First-principles data

crystal; symmetry; case; theory; remark; result
NbMoSiGe3; Amm2; -; DFT (r2SCAN); -; DOS near E_F (about ±0.4 eV) 0.298 states/eV per atom
Cd3Zn5S5Se3; Cm; V(Zn) (q = 0) (site 4 of 5), supercell size: 32 atoms; HISS; doubtful: the moment doesn't fit the electron count, so bands are partly filled on this k-mesh; "calculated maximum gap around the Fermi energy 2.182 eV; calculated energy gap between occupied and unoccupied states 0.000 eV; total spin magnetic moment of the cell 1.5 μB; largest atomic spin magnetic moment 0.318 μB"
Nb3CN2; P21; -; r2SCAN+D3(BJ); -; DOS near E_F (about ±0.4 eV) 0.331 states/eV per atom
Ba2Mg4Sn3Sb; P-4m2; Sb(Mg) (q = 0) (site 1 of 3), 40-atom cell, chemical potentials of the pure elements; DFT (r2SCAN); doubtful; ΔE_f 1.1 eV
KNa2P(010) surface; Pmmn; 9.6 Å thick; r2SCAN+D3(BJ); -; electron affinity χ 1.9 eV
Ca2Pb; Pnma; (100) surface, 14.7 Å film; hybrid DFT (HSE06); doubtful: it includes the strain energy of another functional's geometry; specific surface energy 0.6 J/m^2
Hf5Pd3(110) surface; P4/mmm; 9.1 Å thick; MVS; -; work function 3.9 eV
alpha-Co; P6_3/mmc; Ge(Co), x_Ge = 4.17%; DFT-PBEsol; -; "DOS near E_F (about ±0.4 eV) 1.015 states/eV per atom; spin polarization near the Fermi level -41.76 %; total spin magnetic moment of the cell 34.66 μB; largest atomic spin magnetic moment 1.619 μB"